Simulation summary

DD-PBE0 run on F on O's site in amorphous InGaZnO4 (cooled at 3 K/ps), mean over sites, Fermi level at the conduction band minimum, against ½F2 and ½O2 (remark: a learned potential made the glass; not checked against measurements; some sites trap no further electrons) finished: E_form, charge state +1 = -0.37 eV
harmonic transition-state theory on optB88-vdW//rev-vdW-DF2 run on dissociation of adsorbed NbCl5 into NbCl4* and Cl* on Si-terminated NbSi2(10-12) bearing 6.5 CH3 per nm², 1.53 nm² cell (remark: the same calculation in rev-vdW-DF2 missed its lab check on clean surfaces' barriers; the surface itself rearranges; includes a transfer of charge that depends on the cell, and is probably overstated; the layer rearranges into a higher form than its reference, and a lower one may exist; may include a further rebuilding of the surface; getting through the layer probably has a higher barrier; may be too fast, as any rise to the separated fragments isn't counted) finished: base-10 logarithm of the forward reaction rate constant in s⁻¹ at 200 °C = -3.7, base-10 logarithm of the forward reaction rate constant in s⁻¹ at 300 °C = -1.3, base-10 logarithm of the forward reaction rate constant in s⁻¹ at 400 °C = 0.3
HSE06-D3(BJ)//r²SCAN+rVV10 run on Si(100)-(2×1), with one Br on each dimer atom, etch step (*Si)2SiBr2 → the surface without it + SiBr2(g) (SiBr2 leaving; once the site has reacted with 1 Br2), 1.18 nm² cell (remark: r2SCAN+rVV10 missed its lab check on barriers; includes the strain of a crowded layer; one ligand starts as a bridge to another atom; other bonds change too) finished: reaction barrier = 1.12 eV, barrier for the reverse step, starting from the adsorbed products = 0.51 eV, max_(i<j) (E_j − E_i) along the reaction path, including desorption = 1.16 eV
PBEsol ΔSCF on r²SCAN+rVV10 geometries run on bare Al(111) slab, surface Al atom (bonded to 9 Al, and to W of the adsorbate; 0.2 Å above the adsorbate-free surface's top heavy atom) beside the adsorbed product of the step W(CO)5* → W(CO)4* + CO* (earlier: W(CO)6 dissociates at its bond to CO), coverage 0.91 per nm² (remark: its lab check passed, but had no case like this; the product may have lower forms) finished: Al 2p3/2 BE (vs. E_F, one-point calibration to experiment) = 72.81 eV, Al 2p3/2 core-level shift with respect to the substrate line = 0.17 eV
HSE06 run on silicon monovacancy near the interface of HfSiO4 with the (001) face of silicon, 1.8 Å into the Si from interface 1, the upper (001) face of Si against HfSiO4, at a site bonded to 4 Si, Fermi level at the VBM of Si, against Si (remark: one site in one model; the defect moves or rebonds away from this site; not converged with the cell's size; not checked against measurements) finished: E_form(q = -2) = 4.71 eV
r²SCAN ΔSCF on r²SCAN+rVV10 geometries run on clean β-Si3N4(0001) surface, Al atom (bonded to 3 C, and to N of the surface) of intact adsorbed AlEt3, coverage 0.67 per nm² (remark: not checked against measurements; the surface is metastable, as it has a lower form; at best metastable, as a reacted form is lower) finished: Al 2p3/2 core-electron binding energy shift (ΔCEBE) from Al attached to 3 C in gaseous Al(C2H5)3 = 0.49 eV, initial-state part of the Al 2p3/2 shift (relative to Al bonded to 3 C in gaseous AlEt3) = 1.87 eV, final-state (screening) part of the Al 2p3/2 shift (relative to Al bonded to 3 C in gaseous AlEt3) = -1.38 eV
PBEsol on rescaled r²SCAN geometries run on cubic titanium carbide (Fm-3m, #225), helium trapped by the carbon vacancy (remark: not checked against measurements) finished: log₁₀ c_v for 50% He trapping at 100 °C (c_v in vacancies per host atom) = -35.0, log₁₀ c_v for 50% He trapping at 400 °C (c_v in vacancies per host atom) = -19.1, log₁₀ c_v for 50% He trapping at 800 °C (c_v in vacancies per host atom) = -11.7
r²SCAN with half a core hole run on amorphous gallium zinc oxide with an atomic Ga:Zn ratio of 1:2, O atom (of those within 4 Å) whose 1s level changes most at an O vacancy (charge 0) (remark: such values missed their lab check; a learned potential made the glass; some sites include a lasting rearrangement of the glass) finished: site-averaged O K-edge NEXAFS centroid for the 6 atoms with a first coordination shell of 2 Ga and 1 Zn (528–548 eV window, 1 eV broadening, calibrated to the experimental peak position of ZnO) = 539.02 eV, site-averaged O K-edge NEXAFS centroid for the 5 atoms with a first coordination shell of 1 Ga and 2 Zn (528–548 eV window, 1 eV broadening, calibrated to the experimental peak position of ZnO) = 538.93 eV, site-averaged O K-edge NEXAFS centroid for the 5 atoms with a first coordination shell of 1 Ga and 3 Zn (528–548 eV window, 1 eV broadening, calibrated to the experimental peak position of ZnO) = 538.95 eV, mean O K-edge centroid energy for O bonded to 4 Zn (8 sites, 528–548 eV window, 1 eV broadening, calibrated against the experimental ZnO peak) = 538.87 eV, shift in the O K-edge absorption threshold from that of the same atom with no defect, average of 28 sites = -0.44 eV, shift in the O K-edge onset energy relative to the same atom in the defect-free structure, lowest value among 28 sites = -1.38 eV
HSE06 run on β-gallium(III) oxide (C2/m, #12), silicon–titanium complex (Si_Ga–Ti_Ga), charge +1, spin 1/2, on the Ga site with 4 O at a mean 1.84 Å and the Ga site with 6 O at a mean 2.00 Å, about Cs symmetry, nucleus: Ga with 4 O at 1.82 to 1.86 Å, 3.3 Å from the atom with the most spin, mean of 2 alike finished: e²qQ/h for ⁶⁹Ga = 13.8 MHz, η_EFG = 0.77, atomic spin population (Voronoi partitioning) = 0.003 electrons, s-projected spin magnetization within the atom's PAW sphere = 0.002 electrons, atomic p spin population ρ_p (PAW sphere) = 0.002 electrons
r²SCAN run on amorphous indium zinc oxide with an atomic In:Zn ratio of 1:5, O atom (bonded to 4 Zn; 3.14 Å from the defect) at an O vacancy holding two H (charge 0; as two H on metals; the missing O was bonded to 4 Zn; nearest metals Zn at 1.9 Å, Zn at 1.9 Å, Zn at 2.3 Å, Zn at 2.4 Å and Zn at 3.1 Å) (remark: such values missed their lab check; a learned potential made the glass; the sign means little, as η is near 1) finished: ¹⁷O C_Q = 2.69 MHz, quadrupolar asymmetry = 0.92
r²SCAN run on In-Ga-Zn oxide (amorphous, 3:2:1 metal atomic ratio), O atom (bonded to 3 In and 1 Zn at 2.11 to 2.32 Å), defect-free, quenched sample 3 (remark: such values missed their lab check; a learned potential made the glass) finished: ¹⁷O C_Q = -3.23 MHz, quadrupolar asymmetry = 0.59
G0W0@ωB97X-D3(BJ)//ωB97X-D3(BJ) run on gaseous CoMe(CO)4, name: tetracarbonyl(methyl)cobalt (remark: not checked against measurements) finished: E_B of occupied level 13 (numbered from the HOMO, degenerate levels grouped) = 35.1 eV
BEEF-vdW on rescaled rev-vdW-DF2 geometries run on interstitial H in the subsurface of Si-terminated ZrSi2(021), axes c < a < b, 1.6 H atoms/nm², most stable site 2.58 to 5.16 Å deep (remark: the same calculation in rev-vdW-DF2 missed its lab check on pure metals) finished: absorption energy of H relative to ½ H2(g) (negative = exothermic) = 0.83 eV, energy with respect to surface-adsorbed H = 1.23 eV
ωB97M-V/SMD//B3LYP-D4 run on F⁻-induced Si–O bond scission in the SiO2 model cluster SiF3-OSiH3 in water, 2 further explicit waters, etchant at 1 mol/L, associative path (remark: this method missed its lab check) finished: first-intermediate (adduct) electronic energy relative to the free reactants = -110.2 kJ/mol, second-transition-state electronic energy ΔE measured from the isolated reactants (Si–O bond making) = -93.4 kJ/mol, ΔE_elec of INT2 (adduct) vs. separated reactants = -112.9 kJ/mol, electronic energy change from the separate reactants to transition state 3 (2 hydrogen transfers) = -68.1 kJ/mol, relative electronic energy of intermediate 3 (adduct, separated reactants as zero) = -91.7 kJ/mol, E_elec rel. to isolated reactants (TS4, Si-O breaking) = -86.8 kJ/mol
HSE06 on r²SCAN+rVV10 geometries run on wurtzite GaN alloyed with Ca and Nb at 33.3% and 16.7% of the cation sites, respectively, stress-free, one quasi-random Ga24Ca16Nb8N48 cell, lowest unconstrained path found for polarization reversal in 48 formula units (remark: not checked against measurements) finished: ferroelectric switching energy barrier = 25.5 meV per formula unit
r²SCAN run on trivalent silicon center (three Si-Si back bonds) plus added oxygen near the (001) Si/Si2N2O boundary, 1.0 Å into the Si from interface 2 (remark: one site in one model; shallow levels aren't counted; a lower structure may be missing; the passivant also bonds to other atoms) finished: defect charge stable across the Si bandgap = -1 e